Computed values

(170)-oriented orthorhombic V₃Co₂B₄ surface (Immm)
functional: DFT (r2SCAN)
surface energy: 2.97 J/m2

(118̄)-oriented monoclinic CuHgCdTe₃ surface (C2/m)
functional: r2SCAN+rVV10
surface energy: 0.25 J/m2

Ba4Sm2Cu5SbO14 (P4/mbm), (100) surface
functional: DFT (r2SCAN)
surface energy: 1.19 J/m2

(102)-oriented tetragonal NiPd₅ surface (P4/nmm)
functional: DFT (r2SCAN)
surface energy: 1.78 J/m2